Formula & System & Method & Remark & Result \\
\hline
amorphous Ga2O3 & reaction Ga-O + H2S → Ga-SH + H-O of one molecule with one Ga-O bond, at one 1.88 Å bond picked as typical, with the attacked Ga bonded to 4 O, and the leaving O to 3 Ga at angles of 123° and 136° to the bond & r2SCAN+rVV10 & this method missed its lab check on reaction energies; a learned potential made the glass; other bonds change too; the search is unsure in glasses with a metal; the molecule falls apart with no barrier; includes a lasting rearrangement of the glass & ΔG_rxn (25 °C, each gas at 1 bar) 2.67 eV; ΔG_rxn (400 °C, each gas at 1 bar) 3.35 eV; ΔG_rxn (900 °C, each gas at 1 bar) 4.22 eV \\
glassy LaAlO3 & reaction Al-O + HF → Al-F + H-O of one molecule with one Al-O bond, at a representative 1.79 Å Al–O bond, with the attacked Al coordinated by 4 O, and the leaving O by 2 Al and 1 La at 93° and 126° to that bond & r2SCAN+rVV10 & this method missed its lab check on reaction energies; a learned potential made the glass; other bonds change too; the search is unsure in glasses with a metal; the molecule falls apart with no barrier; the attacked bond doesn't fully break; includes a lasting rearrangement of the glass & ΔG_rxn (25 °C, each gas at 1 bar) -0.32 eV; ΔG_rxn (400 °C, each gas at 1 bar) 0.25 eV; ΔG_rxn (900 °C, each gas at 1 bar) 0.99 eV \\
hydrogenated amorphous silicon carbide (SiC:H) with 42% H (modelled as Si40C44H60) & reaction Si-H + HBr → Si-Br + H2 of one molecule with one Si-H bond, at one 1.48 Å bond picked as typical, with the attacked Si bonded to 1 H, 1 C and 2 Si, and the leaving H to 1 Si & r2SCAN+rVV10 & this method missed its lab check on reaction energies; the glass is a bond-switching model; includes a lasting rearrangement of the glass & Gibbs energy of reaction Δ_rG (25 °C, by-product as a free gas, all partial pressures 1 bar) 0.09 eV; Gibbs energy of reaction Δ_rG (400 °C, by-product as a free gas, all partial pressures 1 bar) 0.20 eV; Gibbs energy of reaction Δ_rG (900 °C, by-product as a free gas, all partial pressures 1 bar) 0.32 eV \\
glassy MgAl2O4 & reaction Mg-O + HF → Mg-F + H-O of one molecule with one Mg-O bond, single typical site, bond length 2.32 Å, first shell of target Mg: 6 O, of leaving O: 2 Al and 2 Mg, angles to the bond at O: 84°, 91°, 134° & r2SCAN+rVV10 & this method missed its lab check on reaction energies; a learned potential made the glass; other bonds change too; the search is unsure in glasses with a metal; the molecule falls apart with no barrier & ΔG_rxn (25 °C, each gas at 1 bar) -0.24 eV; ΔG_rxn (400 °C, each gas at 1 bar) 0.35 eV; ΔG_rxn (900 °C, each gas at 1 bar) 1.12 eV \\
amorphous TiO2 & reaction Ti-O + H2S → Ti-SH + H-O of one molecule with one Ti-O bond, at one 1.88 Å bond picked for a low transition state, with the attacked Ti bonded to 6 O, and the leaving O to 3 Ti at angles of 94° and 131° to the bond & r2SCAN+rVV10 & this method missed its lab check on reaction energies; a learned potential made the glass; other bonds change too; the search is unsure in glasses with a metal; the attacked bond doesn't fully break; includes a lasting rearrangement of the glass & ΔG_rxn (25 °C, each gas at 1 bar) 0.91 eV; ΔG_rxn (400 °C, each gas at 1 bar) 1.56 eV; ΔG_rxn (900 °C, each gas at 1 bar) 2.38 eV \\
glassy HfAl2O5 & reaction Al-O + HCl → Al-Cl + H-O of one molecule with one Al-O bond, local geometry of one site picked for low-energy transition and final states: 1.8 Å bond from the attacked Al (4 O ligands) to the leaving O (bound to 3 Al, angles to the bond 120° and 131°) & r2SCAN+rVV10 & this method missed its lab check on reaction energies; a learned potential made the glass; other bonds change too; the search is unsure in glasses with a metal; the molecule falls apart with no barrier; includes a lasting rearrangement of the glass & ΔG_rxn (25 °C, each gas at 1 bar) 0.21 eV; ΔG_rxn (400 °C, each gas at 1 bar) 0.83 eV; ΔG_rxn (900 °C, each gas at 1 bar) 1.62 eV \\
H-containing amorphous SiOCN (11 at.% H, simulated as Si40O40N18C10H14) & reaction Si-N + CH3OH → Si-OCH3 + H-N of one molecule with one Si-N bond, single site selected for low E_TS, d(Si–N) = 1.72 Å, attacked Si bonded to 1 O + 3 N, leaving N to 1 H + 2 Si at θ = 116°, 116° from this bond & r2SCAN+rVV10 & this method missed its lab check on reaction energies; the glass is a bond-switching model; the attacked bond doesn't fully break & ΔG_rxn (25 °C, each gas at 1 bar) -0.07 eV; ΔG_rxn (400 °C, each gas at 1 bar) 0.59 eV; ΔG_rxn (900 °C, each gas at 1 bar) 1.44 eV \\
glassy SnO2 & reaction Sn-O + HBr → Sn-Br + H-O of one molecule with one Sn-O bond, representative scissile bond of 2.17 Å, attacked Sn center 6-fold coordinated by O, departing O 3-fold by Sn, angled 101° and 106° from that bond & r2SCAN+rVV10 & this method missed its lab check on reaction energies; a learned potential made the glass; other bonds change too; the search is unsure in glasses with a metal; the molecule falls apart with no barrier & ΔG_rxn (25 °C, each gas at 1 bar) 2.08 eV; ΔG_rxn (400 °C, each gas at 1 bar) 2.71 eV; ΔG_rxn (900 °C, each gas at 1 bar) 3.54 eV \\
amorphous SiO2 with one OH group to six Si (modelled as Si36O75H6) & reaction Si-O + H2S → Si-SH + H-O of one molecule with one Si-O bond, at one 1.59 Å bond picked as typical, with the attacked Si bonded to 4 O, and the leaving O to 2 Si at an angle of 172° to the bond & r2SCAN+rVV10 & this method missed its lab check on reaction energies; the glass is a bond-switching model; the attacked bond doesn't fully break & ΔG_rxn (25 °C, each gas at 1 bar) 2.28 eV; ΔG_rxn (400 °C, each gas at 1 bar) 2.93 eV; ΔG_rxn (900 °C, each gas at 1 bar) 3.75 eV \\
glassy As2Se3 & reaction Se-Se + HF → Se-F + H-Se of one molecule with one Se-Se bond, at one 2.35 Å bond picked for a low transition state, for a low product and as typical, with the attacked Se bonded to 1 Se and 1 As, and the leaving Se to 1 Se and 1 As at an angle of 101° to the bond & r2SCAN+rVV10 & this method missed its lab check on reaction energies; a learned potential made the glass; other bonds change too; the attacked bond doesn't fully break & ΔG_rxn (25 °C, each gas at 1 bar) 1.41 eV; ΔG_rxn (400 °C, each gas at 1 bar) 1.93 eV; ΔG_rxn (900 °C, each gas at 1 bar) 2.59 eV \\
amorphous ZrSiO4 & reaction Si-O + NH3 → Si-NH2 + H-O of one molecule with one Si-O bond, at one 1.64 Å bond picked as typical, with the attacked Si bonded to 4 O, and the leaving O to 2 Si at an angle of 120° to the bond & r2SCAN+rVV10 & this method missed its lab check on reaction energies; a learned potential made the glass; other bonds change too; the search is unsure in glasses with a metal & ΔG_rxn (25 °C, each gas at 1 bar) 1.56 eV; ΔG_rxn (400 °C, each gas at 1 bar) 2.23 eV; ΔG_rxn (900 °C, each gas at 1 bar) 3.08 eV \\